{"formula": "amorphous InGaZnO4 (cooled at 3 K/ps)", "case": "O atom (bonded to 2 In and 1 Ga; 3.45 Å from the defect) at an O vacancy (charge 0; the missing O was bonded to 3 Ga; nearest metals Ga at 1.7 Å, Ga at 1.9 Å, Ga at 2.4 Å, Ga at 2.8 Å and Zn at 3.3 Å)", "xc": "DFT (r2SCAN)", "remark": "such values missed their lab check; a learned potential made the glass", "C_Q (e²qQ/h) of ¹⁷O [MHz]": -4.89, "quadrupole asymmetry parameter η": 0.69}
{"formula": "the reaction 3 RhSi(s) + RhH(PF3)4(g) → 4/3 Rh2P(s) + 4/3 RhP2(s) + 3 SiF4(g) + 1/2 H2(g)", "xc": "optB88-vdW//rev-vdW-DF2", "remark": "this method missed its lab check, putting depositions too far uphill", "ΔEel for the reaction [eV]": -9.39, "reaction free energy at 200 °C with each gas at 1 bar [eV]": -10.87, "reaction free energy at 300 °C with each gas at 1 bar [eV]": -11.15, "reaction free energy at 400 °C with each gas at 1 bar [eV]": -11.43}
{"formula": "interstitial Cl in a stack of monoclinic ZrO2(010) between TiN(001) electrodes with 5.5 more O per nm²", "case": "2.3 Å from the electrode's outer plane at interface 1, 9.2×10¹³ per cm²", "xc": "LAK", "remark": "one site in one model", "Bader electron transfer from the defect to the electrode": -0.53, "Bader charge on Cl [e]": -0.68}
{"formula": "CH₃C(C)C(C)CH* + O* -> CH₂C(C)C(C)CH* + OH* on Ru (101̄1)", "xc": "RPBE//rev-vdW-DF2", "remark": "the barrier may be too low, as DFT didn't follow the whole path", "ETS − EIS, with the reactants adsorbed separately as the initial state [eV]": 1.35}
{"formula": "H-terminated Si(110) (apart from the reaction site)", "case": "band of the bend of SiH bonded to three Si (mixed with the twist of SiH2 bonded to C and Si; 5 modes per cell) at the reacting site before the step SiH2CH3* → SiH* + CH4(g) (at two bonded surface atoms (Si-SiH2CH3 and Si-H)), 1.3 nm² per periodic cell", "xc": "rev-vdW-DF2", "remark": "not checked against measurements", "IR band intensity per simulation cell (electric field along the surface normal) [km/mol]": 2.1}
{"formula": "clean (001) face of HfO₂ in the monoclinic phase", "case": "Cl atom (in Cl3Ti; bonded to Ti, and to 2 Hf of the surface) of reacted TiCl4 (split into Cl3Ti (on Hf and O) and Cl (on Hf)), adsorbate coverage of 0.95 per nm²", "xc": "r2SCAN ΔSCF on r2SCAN+rVV10 geometries", "remark": "its lab check passed, but had no case like this; the surface is metastable, as it has a lower form; other products may be lower", "chlorine 2p3/2 ionisation energy referred to the adsorbate-free surface's vacuum level after calibration against a single measured line [eV]": 205.49}
{"formula": "gaseous RhF(OH)⁺", "case": "triplet, cation of: fluoro(hydroxo)rhodium", "xc": "ωB97M-V//ωB97X-D3(BJ)", "relative electronic energy of the quintet state (triplet = 0) [eV]": 0.41}
{"formula": "the gas-phase dissociative ionization e⁻ + SiH2(C2H4) → SiH(C2H4) + H⁺ + 2 e⁻", "xc": "PBE0-D3(BJ)//ωB97X-D3(BJ)", "remark": "not checked against measurements", "thermochemical threshold Eth(0 K) [eV]": 17.36}